diffusion of H along the Σ9 (221)[1-10] symmetric tilt grain boundary of fcc Rh / DFT (PBEsol) (remark: the same calculation in r2SCAN missed its lab check) / activation energy for migration of interstitial H along [1-10]: 0.11 eV / activation energy for migration of interstitial H along [11-4]: 0.68 eV